Calculated properties

[DFT (r2SCAN)] Cu [Fm-3m], cleavage through a sheet of Ni on Cu sites in the (111) plane, 4.52 Ni per nm² or 1 per 4 primitive cells of the plane, neutral cell, cut between atomic planes 2.06 Å apart: decohesion energy without relaxation at a separation of 0.25 Å beyond the equilibrium interplanar spacing = 0.307 J/m^2, decohesion energy without relaxation at a separation of 0.45 Å beyond the equilibrium interplanar spacing = 0.764 J/m^2, decohesion energy without relaxation at a separation of 0.65 Å beyond the equilibrium interplanar spacing = 1.239 J/m^2, decohesion energy without relaxation at a separation of 0.9 Å beyond the equilibrium interplanar spacing = 1.762 J/m^2, decohesion energy without relaxation at a separation of 1.4 Å beyond the equilibrium interplanar spacing = 2.496 J/m^2, decohesion energy without relaxation at a separation of 2.2 Å beyond the equilibrium interplanar spacing = 3.057 J/m^2
[DFT (r2SCAN)] Al [Fm-3m], (111) cleavage with N occupying interstitial sites on the fracture plane, 3.63 N per nm² or 1 per 4 primitive cells of the plane, neutral cell, cut between atomic planes 2.30 Å apart: decohesion energy without relaxation at a separation of 2.2 Å beyond the equilibrium interplanar spacing = 1.569 J/m^2, decohesion energy for complete rigid separation = 1.706 J/m^2
[DFT (r2SCAN)] Si [Fd-3m], cleavage fracture on a (100) plane decorated with P_Si substitutional defects, 1.69 P per nm² or 1 per 4 primitive cells of the plane, neutral cell, cut between atomic planes 1.36 Å apart: decohesion energy without relaxation at a separation of 0.25 Å beyond the equilibrium interplanar spacing = 0.248 J/m^2, decohesion energy without relaxation at a separation of 0.45 Å beyond the equilibrium interplanar spacing = 0.733 J/m^2, decohesion energy without relaxation at a separation of 0.65 Å beyond the equilibrium interplanar spacing = 1.357 J/m^2, decohesion energy without relaxation at a separation of 0.9 Å beyond the equilibrium interplanar spacing = 2.122 J/m^2, decohesion energy without relaxation at a separation of 1.4 Å beyond the equilibrium interplanar spacing = 3.205 J/m^2, decohesion energy without relaxation at a separation of 2.2 Å beyond the equilibrium interplanar spacing = 3.994 J/m^2
[DFT (r2SCAN)] Rh [Fm-3m], cleavage fracture on a (111) plane decorated with As_Rh substitutional defects, 4.0 As per nm² or 1 per 4 primitive cells of the plane, neutral cell, cut between atomic planes 2.19 Å apart: decohesion energy for complete rigid separation = 3.773 J/m^2
[DFT (PBEsol)] Co [P6_3/mmc], cleavage fracture on a (0001) plane decorated with Sc_Co substitutional defects, 4.78 Sc per nm² or 1 per 4 primitive cells of the plane, neutral cell, cut between atomic planes 1.98 Å apart: decohesion energy without relaxation at a separation of 2.2 Å beyond the equilibrium interplanar spacing = 4.362 J/m^2, decohesion energy for complete rigid separation = 4.759 J/m^2
[DFT (PBEsol)] Fe [Im-3m], cleavage fracture on a (110) plane decorated with Ge_Fe substitutional defects, 4.55 Ge per nm² or 1 per 4 primitive cells of the plane, neutral cell, cut between atomic planes 1.97 Å apart: decohesion energy without relaxation at a separation of 0.25 Å beyond the equilibrium interplanar spacing = 0.410 J/m^2, decohesion energy without relaxation at a separation of 0.45 Å beyond the equilibrium interplanar spacing = 1.049 J/m^2, decohesion energy without relaxation at a separation of 0.53 Å beyond the equilibrium interplanar spacing = 1.329 J/m^2, decohesion energy without relaxation at a separation of 0.65 Å beyond the equilibrium interplanar spacing = 1.748 J/m^2, decohesion energy without relaxation at a separation of 0.9 Å beyond the equilibrium interplanar spacing = 2.554 J/m^2, decohesion energy without relaxation at a separation of 1.4 Å beyond the equilibrium interplanar spacing = 3.719 J/m^2
[DFT (r2SCAN)] Ru [P6_3/mmc], (0001) cleavage with H occupying interstitial sites on the fracture plane, 15.79 H per nm² or 1 per primitive cell of the plane, neutral cell, cut between atomic planes 2.13 Å apart: decohesion energy without relaxation at a separation of 0.25 Å beyond the equilibrium interplanar spacing = 0.378 J/m^2, decohesion energy without relaxation at a separation of 0.45 Å beyond the equilibrium interplanar spacing = 0.938 J/m^2, decohesion energy without relaxation at a separation of 0.65 Å beyond the equilibrium interplanar spacing = 1.520 J/m^2, decohesion energy without relaxation at a separation of 0.9 Å beyond the equilibrium interplanar spacing = 2.151 J/m^2, decohesion energy without relaxation at a separation of 1.4 Å beyond the equilibrium interplanar spacing = 2.938 J/m^2, decohesion energy without relaxation at a separation of 2.2 Å beyond the equilibrium interplanar spacing = 3.388 J/m^2
[DFT (r2SCAN)] Mo [Im-3m], cleavage fracture on a (110) plane decorated with S_Mo substitutional defects, 3.56 S per nm² or 1 per 4 primitive cells of the plane, neutral cell, cut between atomic planes 2.23 Å apart: decohesion energy without relaxation at a separation of 2.2 Å beyond the equilibrium interplanar spacing = 4.333 J/m^2, decohesion energy for complete rigid separation = 4.942 J/m^2
[DFT (r2SCAN)] InP [F-43m], cleavage through a sheet of interstitial H in the (110) plane, 8.11 H per nm² or 2 per primitive cell of the plane, neutral cell, cut between atomic planes 2.09 Å apart, with In and P outermost on both sides (remark: the guests' form in the crystal is probably only metastable): decohesion energy without relaxation at a separation of 0.25 Å beyond the equilibrium interplanar spacing = 0.143 J/m^2, decohesion energy without relaxation at a separation of 0.45 Å beyond the equilibrium interplanar spacing = 0.380 J/m^2, decohesion energy without relaxation at a separation of 0.65 Å beyond the equilibrium interplanar spacing = 0.655 J/m^2, decohesion energy without relaxation at a separation of 0.9 Å beyond the equilibrium interplanar spacing = 0.993 J/m^2, decohesion energy without relaxation at a separation of 1.4 Å beyond the equilibrium interplanar spacing = 1.527 J/m^2, decohesion energy without relaxation at a separation of 2.2 Å beyond the equilibrium interplanar spacing = 1.956 J/m^2
[DFT (r2SCAN)] AlN [P63mc], cleavage through a sheet of As on N sites in the (10-10) plane, wurtzite structure, 1.62 As per nm² or 1 per 4 primitive cells of the plane, neutral cell, cut between atomic planes 1.79 Å apart, with Al and N outermost on both sides: decohesion energy for complete rigid separation = 5.419 J/m^2
[DFT (r2SCAN)] NiSi2 [Fm-3m], cleavage on the (110) plane, fluorite-type structure, cut between atomic planes 1.90 Å apart, with Ni and Si outermost on both sides: decohesion energy without relaxation at a separation of 1.4 Å beyond the equilibrium interplanar spacing = 2.230 J/m^2, decohesion energy without relaxation at a separation of 1.9 Å beyond the equilibrium interplanar spacing = 2.481 J/m^2, decohesion energy without relaxation at a separation of 2.6 Å beyond the equilibrium interplanar spacing = 2.643 J/m^2, decohesion energy without relaxation at a separation of 3.6 Å beyond the equilibrium interplanar spacing = 2.725 J/m^2, decohesion energy for complete rigid separation = 2.758 J/m^2
[DFT (r2SCAN)] Pt [Fm-3m], cleavage fracture on a (111) plane decorated with Si_Pt substitutional defects, 3.72 Si per nm² or 1 per 4 primitive cells of the plane, neutral cell, cut between atomic planes 2.27 Å apart (remark: a lower, probably false magnetic state was set aside): decohesion energy without relaxation at a separation of 0.25 Å beyond the equilibrium interplanar spacing = 0.373 J/m^2, decohesion energy without relaxation at a separation of 0.45 Å beyond the equilibrium interplanar spacing = 0.917 J/m^2, decohesion energy without relaxation at a separation of 0.65 Å beyond the equilibrium interplanar spacing = 1.470 J/m^2, decohesion energy without relaxation at a separation of 0.9 Å beyond the equilibrium interplanar spacing = 2.060 J/m^2, decohesion energy without relaxation at a separation of 1.4 Å beyond the equilibrium interplanar spacing = 2.836 J/m^2, decohesion energy without relaxation at a separation of 2.2 Å beyond the equilibrium interplanar spacing = 3.349 J/m^2
[DFT (r2SCAN)] Si3N4 [P6_3/m], cleavage along the (0001) plane, β-Si3N4-type structure, cut between atomic planes 1.45 Å apart, with Si and N outermost on both sides: decohesion energy without relaxation at a separation of 0.15 Å beyond the equilibrium interplanar spacing = 0.319 J/m^2, decohesion energy without relaxation at a separation of 0.3 Å beyond the equilibrium interplanar spacing = 1.049 J/m^2, decohesion energy without relaxation at a separation of 0.45 Å beyond the equilibrium interplanar spacing = 1.950 J/m^2, decohesion energy without relaxation at a separation of 0.6 Å beyond the equilibrium interplanar spacing = 2.878 J/m^2, decohesion energy without relaxation at a separation of 0.8 Å beyond the equilibrium interplanar spacing = 4.019 J/m^2, decohesion energy without relaxation at a separation of 1.05 Å beyond the equilibrium interplanar spacing = 5.186 J/m^2
[DFT (r2SCAN)] Al2O3 [R-3c], cleavage along the (10-10) plane, corundum-type structure, cut between atomic planes 1.15 Å apart, with O outermost on both sides: decohesion energy without relaxation at a separation of 0.15 Å beyond the equilibrium interplanar spacing = 0.266 J/m^2, decohesion energy without relaxation at a separation of 0.3 Å beyond the equilibrium interplanar spacing = 0.896 J/m^2, decohesion energy without relaxation at a separation of 0.45 Å beyond the equilibrium interplanar spacing = 1.692 J/m^2, decohesion energy without relaxation at a separation of 0.52 Å beyond the equilibrium interplanar spacing = 2.083 J/m^2, decohesion energy without relaxation at a separation of 0.6 Å beyond the equilibrium interplanar spacing = 2.531 J/m^2, decohesion energy without relaxation at a separation of 0.8 Å beyond the equilibrium interplanar spacing = 3.592 J/m^2
[DFT (r2SCAN)] MoSi2 [I4/mmm], cleavage along the (112) plane, C11b structure, cut between atomic planes 0.67 Å apart, with Si outermost on both sides: decohesion energy without relaxation at a separation of 1.05 Å beyond the equilibrium interplanar spacing = 3.570 J/m^2, decohesion energy without relaxation at a separation of 1.4 Å beyond the equilibrium interplanar spacing = 4.502 J/m^2, decohesion energy without relaxation at a separation of 1.9 Å beyond the equilibrium interplanar spacing = 5.123 J/m^2, decohesion energy without relaxation at a separation of 2.6 Å beyond the equilibrium interplanar spacing = 5.434 J/m^2, decohesion energy without relaxation at a separation of 3.6 Å beyond the equilibrium interplanar spacing = 5.578 J/m^2, decohesion energy for complete rigid separation = 5.639 J/m^2
[DFT (r2SCAN)] HfO2 [P2_1/c], cleavage along the (100) plane, baddeleyite structure, axes a < b < c, β = 100°, cut between atomic planes 0.72 Å apart, with O outermost on both sides: decohesion energy without relaxation at a separation of 0.15 Å beyond the equilibrium interplanar spacing = 0.219 J/m^2, decohesion energy without relaxation at a separation of 0.3 Å beyond the equilibrium interplanar spacing = 0.712 J/m^2, decohesion energy without relaxation at a separation of 0.45 Å beyond the equilibrium interplanar spacing = 1.306 J/m^2, decohesion energy without relaxation at a separation of 0.6 Å beyond the equilibrium interplanar spacing = 1.905 J/m^2, decohesion energy without relaxation at a separation of 0.8 Å beyond the equilibrium interplanar spacing = 2.625 J/m^2, decohesion energy without relaxation at a separation of 1.05 Å beyond the equilibrium interplanar spacing = 3.341 J/m^2